DFT results

HSE predicts that a defect pair of a Si-on-Hf antisite and N incorporated on the O sublattice in HfSiO₄ (space group I4₁/amd) (ground-state configuration in each charge state) (remark: the supercell may bias an open shell's anisotropy; a charge isn't stable at this strain; not checked against measurements) has an ε(0/-1) − E_VBM for the lowest-energy orientation under [100] uniaxial stress at +1% strain of 2.355 eV.